Computed values

Q: What does DFT-HSE06 give for S on Si's site with added H near the interface of SiO2 on Si0.75Ge0.25(001) strained to Si (3.9 Å into the Si0.75Ge0.25 from interface 1) (remark: one site in one model)?
A: The total spin magnetization in charge state -1 is 0.00 μB.

Q: What does DFT-HSE06 give for oxygen interstitial near the interface between orthorhombic HfO2(100) and amorphous SiO2 (0.1 Å into the orthorhombic HfO2 from interface 1, bonded to 4 Hf at charge +1, bonded to 3 Hf at charge -2) (remark: one site in one model; its depth differs with its charge)?
A: The total spin magnetization in charge state -1 is 1 μB, the nearest-neighbor distance of the O atom, to Hf, charge state -1 is 2.042 Å, the IAO charge on the oxygen atom (q = -1) is -0.56 e and the largest local magnetic moment by Hirshfeld analysis, on O, charge state -1 is 0.47 μB.

Q: What does DFT-HSE06 give for N replacing O, plus added H, near the interface of an amorphous Al2O3 layer on amorphous In3GaZn2O8 (6.9 Å into the amorphous In3GaZn2O8 from interface 1) (remark: one site in one model; its depth differs with its charge)?
A: The total spin magnetization in charge state +5 is 1 μB and the largest local magnetic moment by Hirshfeld analysis, on N, charge state +5 is 0.58 μB.

Task: estimate the DFT-HSE06 result for a near-interfacial O_i defect in a heterostructure of a-Al2O3 on bixbyite In2O3(001) (7.5 Å into the bixbyite In2O3 from interface 1, bonded to 1 In + 2 O at charge +2, bonded to 4 In at charge -2) (remark: one site in one model; the defect moves or rebonds away from this site; its depth differs with its charge).
Answer: total spin magnetization in charge state -2 0.00 μB, nearest-neighbor distance of the O atom, to In, charge state -2 2.056 Å and IAO charge on the oxygen atom (q = -2) -0.82 e

Q: What does DFT-HSE06 give for a Si vacancy with added H near the interface of SiO2 on the polar faces of 4H-SiC (0.7 Å into the 4H-SiC from interface 1, the Si face, (0001), of 4H-SiC against SiO2) (remark: one site in one model)?
A: The total spin magnetization in charge state -2 is 1 μB, the nearest-neighbor distance of the H atom, to C, charge state -2 is 1.102 Å, the IAO charge on the hydrogen atom (q = -2) is 0.22 e and the largest local magnetic moment by Hirshfeld analysis, on C, charge state -2 is 0.54 μB.

Q: What does DFT-HSE06 give for near-interfacial Cu_i defect in an a-Al2O3/a-InGa3Zn2O8 stack (1.0 Å into the amorphous InGa3Zn2O8 from interface 2, bonded to 4 O at charge +3, bonded to 2 O at charge +1) (remark: one site in one model)?
A: The total spin magnetization in charge state +1 is 0.00 μB, the nearest-neighbor distance of the Cu atom, to O, charge state +1 is 1.917 Å and the IAO charge on the copper atom (q = +1) is 0.79 e.

Q: What does DFT-HSE06 give for an O vacancy with added H and F near the interface of Si4O5N2 on Si(001) (0.3 Å into the amorphous Si4O5N2 from interface 1) (remark: one site in one model; its depth differs with its charge)?
A: The total spin magnetization in charge state 0 is 0.00 μB.

Task: estimate the DFT-HSE06 result for an As dangling-bond site (back-bonded to one As, one Ga and one In) with the As replaced by Se, near the Al2O3/As-terminated In0.5Ga0.5As(001) interface (0.9 Å into the In0.5Ga0.5As from interface 1, the upper As-terminated (001) face of In0.5Ga0.5As against Al2O3) (remark: one site in one model).
Answer: total spin magnetization in charge state -2 0.00 μB, nearest-neighbor distance of the Se atom, to Ga, charge state -2 2.407 Å and IAO charge on the selenium atom (q = -2) -0.34 e

Q: What does DFT-HSE06 give for interstitial H near the Ge(001)/SiO2 interface (1.0 Å into the amorphous SiO2 from interface 2, bonded to 1 O at charge +1, bonded to 1 O at charge -1) (remark: one site in one model; the H stays a proton, with its electrons on the stack's own atoms)?
A: The total spin magnetization in charge state -1 is 0.00 μB, the nearest-neighbor distance of the H atom, to O, charge state -1 is 0.960 Å and the IAO charge on the hydrogen atom (q = -1) is 0.41 e.

Task: estimate the DFT-HSE06 result for C replacing O, plus added H, near the interface of an amorphous SiO2 layer on amorphous InGaZnO4 (2.2 Å into the amorphous InGaZnO4 from interface 2) (remark: one site in one model).
Answer: total spin magnetization in charge state +3 0.00 μB

Q: What does DFT-HSE06 give for Si on Hf's site near the interface of Hf0.5Zr0.5O2/SiO2 on Si(001) (0.7 Å into the amorphous Hf0.5Zr0.5O2 from interface 2, the first interface of SiO2 with Hf0.5Zr0.5O2, at a site bonded to 6 O) (remark: one site in one model)?
A: The total spin magnetization in charge state 0 is 0.00 μB, the nearest-neighbor distance of the Si atom, to O, charge state 0 is 1.629 Å and the IAO charge on the silicon atom (q = 0) is 1.75 e.

Q: What does DFT-HSE06 give for Ge on Si's site near the interface of SiO2 on Si0.5Ge0.5(001) strained to Si (1.2 Å into the amorphous SiO2 from interface 1, at a site bonded to 4 O) (remark: one site in one model)?
A: The total spin magnetization in charge state 0 is 0.00 μB, the nearest-neighbor distance of the Ge atom, to O, charge state 0 is 1.721 Å and the IAO charge on the germanium atom (q = 0) is 1.70 e.

Q: What does DFT-HSE06 give for a Ga vacancy near the interface of pseudomorphic Al0.5Ga0.5N on GaN(0001) (1.6 Å into the GaN from interface 2, the N face, (000-1), of GaN against Al0.5Ga0.5N, at a site bonded to 4 N) (remark: one site in one model; the defect moves or rebonds away from this site)?
A: The total spin magnetization in charge state +3 is 0.00 μB and the minimum N–N distance across the vacancy (q = +3) is 1.26 Å.

Q: What does DFT-HSE06 give for interstitial H near the interface of SiO2 on GaN(1-100) (4.6 Å into the amorphous SiO2 from interface 1, bonded to 1 O at charge +1, bonded to 1 Si at charge -1) (remark: one site in one model; its depth differs with its charge)?
A: The total spin magnetization in charge state +1 is 0.00 μB, the nearest-neighbor distance of the H atom, to O, charge state +1 is 1.056 Å and the IAO charge on the hydrogen atom (q = +1) is 0.40 e.

Q: What does DFT-HSE06 give for interstitial hydrogen close to the interface between pseudomorphic Al0.25Ga0.75As and GaAs(001) (5.7 Å into the GaAs from interface 1, bonded to 1 As + 1 Ga at charge +1, bonded to 1 Ga at charge -1) (remark: one site in one model; its depth differs with its charge)?
A: The total spin magnetization in charge state -1 is 0.00 μB, the nearest-neighbor distance of the H atom, to Ga, charge state -1 is 1.668 Å and the IAO charge on the hydrogen atom (q = -1) is -0.19 e.

Task: estimate the DFT-HSE06 result for a Si vacancy near the interface of HfO2/SiO2 on (110)-oriented Si (4.4 Å into the Si from interface 4, the lower (110) face of Si against SiO2, at a site bonded to 4 Si) (remark: one site in one model).
Answer: total spin magnetization in charge state -1 1 μB, minimum Si–Si distance across the vacancy (q = -1) 2.70 Å and largest local magnetic moment by Hirshfeld analysis, on Si, charge state -1 0.41 μB